Calculations on the reaction O-H* + HfCp(OMe)3 → O-Hf(C5H5)(OMe)2* + MeOH (HfCp(OMe)3 = (cyclopentadienyl)trimethoxohafnium) at a full inhibitor layer of bis(dimethylamino)dimethylsilane (bound by SiMe2(NMe2)2 + H* → SiC4H12N* + C2H7N; 1.7 per nm²) on amorphous HfO₂ film surface with an areal OH density of 6.7/nm² (1.19 nm² cell, gas at 10 Pa) with transition-state theory on ωB97M-V//r2SCAN+rVV10 (remark: not checked against measurements; from a constrained structure, not a true saddle; includes a rearrangement of the surface; one patch of a glass that a learned potential made; the top may be a constrained point on the way into the layer; with estimated vibrations) yield a log10(r_net / s⁻¹) per site at 150 °C, competing reactions neglected of -4.5, a log10(r_net / s⁻¹) per site at 250 °C, competing reactions neglected of -4.9 and a log10(r_net / s⁻¹) per site at 350 °C, competing reactions neglected of -5.1. Calculations on the reaction Hf(NMe2)4 → C8H23HfN4* + H* (by C-H scission; Hf(NMe2)4 = tetrakis(dimethylamido)hafnium) at a full inhibitor layer of dichlorodimethylsilane (bound by SiMe2Cl2 → SiC2H6* + 2 Cl*; 2.0 per nm²) on clean tungsten (110) surface (1.48 nm² cell, gas at 10 Pa) with transition-state theory on rev-vdW-DF2//r2SCAN+rVV10 (remark: not checked against measurements; assumes that the H is carried off; the inhibitors move aside, over an unknown barrier; with estimated vibrations) yield a log10(r_net / s⁻¹) per site at 150 °C, competing reactions neglected of -4.3, a log10(r_net / s⁻¹) per site at 250 °C, competing reactions neglected of -4.7 and a log10(r_net / s⁻¹) per site at 350 °C, competing reactions neglected of -5.0.